Simulation summary

PBE0-D3(BJ)//ωB97X-D3(BJ) run on gas-phase dissociation Ta(vinyl)F4 → Ta(vinyl)F3 + F (remark: not checked against measurements) finished: bond dissociation energy at 0 K = 5.94 eV
RPBE//rev-vdW-DF2 run on the reaction AlH2(N(CH3)2)* → AlH2* + N(CH3)2* on Al/Ni-terminated NiAl(110) (remark: this method puts whole depositions too far uphill) finished: reaction energy (each species adsorbed separately) = 0.86 eV
HSE06-D3(BJ)//r2SCAN+rVV10 run on amorphous WO3 with 4.1 OH/nm² (model of the native oxide on W), inhibitor layer of acetic acid (bound by AcOH + OH* → C2H3O2* + H2O), slab cell with a surface area of 1.46 nm² (remark: r2SCAN+rVV10 missed its lab check on layers' densities and losses; one patch of a glass that a learned potential made) finished: reaction energy per added molecule (from 0 to 0.7 per nm²) = -0.12 eV, reaction energy per added molecule (from 0.7 to 1.4 per nm²) = 0.01 eV, reaction energy per added molecule (from 1.4 to 2 per nm²) = 0.06 eV, reaction energy per added molecule (from 2 to 2.7 per nm²) = 0.04 eV
scalar-relativistic MP2 run on an isolated pair of neutral Ti and Ge atoms, lowest electronic state found, relative to the separate atoms (remark: not checked against measurements) finished: interaction energy (0.25 Å apart) = 7673.5 eV, interaction energy (0.3 Å apart) = 4975.7 eV, interaction energy (0.35 Å apart) = 3414.9 eV, interaction energy (0.4 Å apart) = 2442.2 eV, interaction energy (0.45 Å apart) = 1713.5 eV, interaction energy (0.5 Å apart) = 1215.6 eV
B2GP-PLYP-D3(BJ)//ωB97X-D3(BJ) run on gaseous CH2NMe2, name: dimethylaminomethyl radical (remark: not checked against measurements) finished: vertical ionization energy = 6.24 eV
DFT (r2SCAN) run on interstitial H in amorphous In-Ga-Zn oxide (In:Ga:Zn = 4:1:1), 174-atom sample no. 6 (remark: a learned potential made the glass; not checked against measurements; the RPA puts such levels lower in energy) finished: transition level below conduction band (+1/-1, between each charge's most stable site, counting only the hydride at -1) = -1.40 eV
r2SCAN-D4/SMD//B3LYP-D4 with no outer waters run on equilibrium [BiF3(H2O)2](aq) + F⁻(aq) ⇌ [BiF4(H2O)]⁻(aq) + H2O (remark: the same calculation in ωB97M-V/SMD missed its lab check; the method's mean absolute error on like measurements is 8.8 log units) finished: log10 of the binding constant at 25 °C = 13.3
HSE06-D3(BJ)//r2SCAN+rVV10 run on a-Al2O3 with a surface OH coverage of 7.2 per nm², inhibitor layer of trimethylamine (bound by NMe3 → NMe3*), slab cell with a surface area of 1.11 nm² (remark: r2SCAN+rVV10 missed its lab check on layers' densities and losses; another form might fill its gaps; one patch of a glass that a learned potential made; the slab has a lower form; this layer may not form) finished: reaction energy per added molecule (from 0 to 0.9 per nm²) = -1.35 eV, reaction energy per added molecule (from 0.9 to 1.8 per nm²) = 0.21 eV
r2SCAN+rVV10 run on 6-atom cluster of indium on an α-cristobalite SiO2(101) slab terminated with 4.9 single silanols nm⁻², no chemical reaction with the support (remark: this method missed its lab check; the flat form isn't level) finished: energy of the heaped or upright form less the flat-lying form = -0.22 eV
DFT (r2SCAN) run on CuAl2 in I4/mcm, no. 140, free-standing wire, 1.35 nm across and running along [110],, periodic Al56Cu28 cell of 84 atoms, current parallel to the wire, at 300 K (remark: not checked against measurements; the k-mesh may miscount a channel) finished: ballistic conductance (Fermi level shifted by -0.2 eV) = 7.08 G₀, ballistic conductance (Fermi level shifted by -0.1 eV) = 6.00 G₀, ballistic conductance (Fermi level shifted by +0.1 eV) = 9.40 G₀, ballistic conductance (Fermi level shifted by +0.2 eV) = 6.74 G₀
ωB97M-V//ωB97X-D3(BJ) run on dissociative ionization of gaseous SiOF(OH) to SiOF⁺ + OH + 2e⁻ by electron impact (remark: not checked against measurements) finished: thermochemical threshold energy at 0 K = 15.38 eV
PBE0-D3(BJ)//ωB97X-D3(BJ) run on gas-phase dissociative electron attachment e⁻ + Hf(SiH3)(OMe)3 → Hf(SiH3)(OMe)2 + OCH3⁻ (remark: not checked against measurements) finished: thermochemical threshold energy at 0 K = 3.87 eV